First-principles data

Calculations on ordered NbW0.5Mo1.5 (Cmm2) with SevenNet-l3i5 (machine-learned potential) yield a lowest zone-center optical phonon frequency (negative if imaginary) of 40.31 cm⁻¹.
With DFT-PBE, we obtain for MgSn2SSe2 (P-3m1) a lowest zone-center optical phonon frequency (negative if imaginary) of 44.19 cm⁻¹.
Calculations on PdFe3 (Fm-3m) with PET-OMat-S (machine-learned potential) yield a lowest zone-center optical phonon frequency (negative if imaginary) of 194.4 cm⁻¹.
With DFT-r2SCAN, we obtain for TlSe-type KInS2 (I4/mcm) a lowest zone-center optical phonon frequency (negative if imaginary) of 76.32 cm⁻¹, a mean high-frequency relative permittivity of 4.527, a static refractive index n(0) averaged over directions of 2.128 and a birefringence Δn (n_e − n_o) of 0.292.
With PBE+D3(BJ), we obtain for CaCdZn6S8 (P-42m) a lowest zone-center optical phonon frequency (negative if imaginary) of 48.56 cm⁻¹.
Measurements on HfSiO4 (phase not stated) find an electronic permittivity of 3.8. With DFT-PBE, we obtain for HfSiO4 (I-4m2) a lowest zone-center optical phonon frequency (negative if imaginary) of 115.8 cm⁻¹ and a mean high-frequency relative permittivity of 3.863.
With DFT-PBEsol, we obtain for Hg2SSe (P3m1) a lowest zone-center optical phonon frequency (negative if imaginary) of 21.05 cm⁻¹.
With DFT-PBEsol, we obtain for L12 Ag3Au (Pm-3m) (on the lattice of Ag3In) a lowest zone-center optical phonon frequency (negative if imaginary) of 88.24 cm⁻¹.
Calculations on a nanosheet of MoS2 with DFT (LDA) yield a lowest zone-center optical phonon frequency (negative if imaginary) of 288.7 cm⁻¹.
With PBE+D3(BJ), we obtain for Sn2ZrS6 (P-3m1) a lowest zone-center optical phonon frequency (negative if imaginary) of 22.39 cm⁻¹, a mean high-frequency relative permittivity of 8.632 and a static refractive index n(0) averaged over directions of 2.938.
Calculations on Fe3Al (Fm-3m) (at 5 GPa) with MEAM (force field) yield a lowest zone-center optical phonon frequency (negative if imaginary) of 244.2 cm⁻¹.
Calculations on SnGeSiSe6 (P2) with SevenNet-0 (machine-learned potential) yield a lowest zone-center optical phonon frequency (negative if imaginary) of -40.10 cm⁻¹.
With DFT (LDA), we obtain for ZrBeSi (P63/mmc) a lowest zone-center optical phonon frequency (negative if imaginary) of 190.9 cm⁻¹.
Calculations on hexagonal close-packed Re ((11-20) plane strained biaxially by +3%, remaining dimensions unchanged) with PET-OMat-S (machine-learned potential) yield a lowest zone-center optical phonon frequency (negative if imaginary) of 16.77 cm⁻¹.
With PET-OMat-S (machine-learned potential), we obtain for CoPd3Si8 (R-3m) (remark: doubtful: it relaxed to a cell whose proportions differ from the given one's by over 8%) a lowest zone-center optical phonon frequency (negative if imaginary) of 41.64 cm⁻¹.
Calculations on trigonal Te with PBE+D3(BJ) yield a lowest zone-center optical phonon frequency (negative if imaginary) of 80.94 cm⁻¹.